* anti-K2NiF4-type Ca$_4$Bi$_2$O, [001]–[110] shear strain: +4.5%: PBE0 computed E$_g$^dir 2.433 eV
* monoclinic CaGe$_4$O$_9$ (C2), +1% equibiaxial strain in (010), other strain components zero: SCAN+rVV10 computed E$_g$^dir 3.656 eV
* tetragonal CaRuO$_4$ (I4$_1$/a), -1% biaxial strain parallel to (001): optB88-vdW (remark: doubtful: the gap is so narrow that the bands may be crossed or inverted) computed E$_g$^dir 0.240 eV
* orthorhombic CoBiS (Pmn2$_1$): HSE06 (remark: doubtful) computed E$_g$^dir 0.536 eV
* trigonal ordered CdPbS$_{0.5}$Se$_{1.5}$ (P3m1): WC computed E$_g$^dir 1.434 eV
* trigonal TlGa$_3$Al$_2$N$_6$ (P3m1): HSE06 computed E$_g$^dir 1.147 eV, orientationally averaged effective hole mass (harmonic average) 0.747 mₑ
* triclinic YPSe$_4$ (P$\bar{1}$), external pressure of 0.5 GPa: HSE06+D3(BJ) computed E$_g$^dir 1.846 eV
* cubic dicalcium stannide (Fm$\bar{3}$m), keeping the Ca$_2$Ge lattice: HSE06 computed E$_g$^dir 1.034 eV [experimental value: unstrained Ca2Sn (Pnma): band gap 0.9 eV (298 K, from conductivity slope or optical absorption edge, not stated which)]